Computed values

- ZnTiH6 [Fm-3m, #225]: vdW-DF (remark: doubtful: the cell is unstable against strain in DFT) Voigt–Reuss–Hill shear modulus 19.26 GPa, E_Hill 50.13 GPa, stiffness matrix element C11 84.98 GPa, stiffness matrix element C12 20.63 GPa, stiffness matrix element C44 13.48 GPa, ν_H 0.301
- LuBiC3N6 [R3, #146]: MACE-MPA-0 (machine-learned potential) Voigt–Reuss–Hill shear modulus 19.81 GPa, E_Hill 54.85 GPa, stiffness matrix element C11 85.22 GPa, stiffness matrix element C12 61.48 GPa, stiffness matrix element C13 69.01 GPa, stiffness matrix element C33 196.7 GPa